1. Mg$_{4}$Se$_{3}$S in R3m: DD-RSH-CAM with spin-orbit coupling calculated electronic band gap 4.46 eV
2. Ga$_{2}$SbP in I-42d: G0W0 with spin-orbit coupling calculated electronic band gap 1.54 eV
3. LiN in Immm: HSE06 hybrid DFT calculated electronic band gap 0.00 eV
4. AlIn$_{3}$As$_{4}$ in P-43m: HSE06 hybrid DFT calculated electronic band gap 1.04 eV
5. Th6N5 in C2/m: r2SCAN meta-GGA calculated electronic band gap 0.00 eV
6. Al8SiO14 in Pmc21: HSE06 hybrid DFT calculated electronic band gap 5.12 eV
7. Nb$_{3}$ScO$_{9}$ in P2$_{1}$/m: r2SCAN meta-GGA calculated electronic band gap 3.21 eV
8. orthorhombic Cu$_{2}$BaS$_{2}$: HSE06 hybrid DFT calculated electronic band gap 2.14 eV; vs experiment: band gap 2.3 eV (α)
9. InMg$_{2}$CuS$_{4}$ in Pmn2$_{1}$: HSEsol calculated electronic band gap 2.48 eV
10. NbSiO$_{4}$ in I4$_{1}$/amd: HSE06 hybrid DFT calculated electronic band gap 2.25 eV
11. Cu$_{2}$AgPS$_{4}$ in Pmn2$_{1}$: HSE06 hybrid DFT calculated electronic band gap 2.48 eV
12. VTiCsF$_{6}$ in Imma: r2SCANh calculated electronic band gap 1.13 eV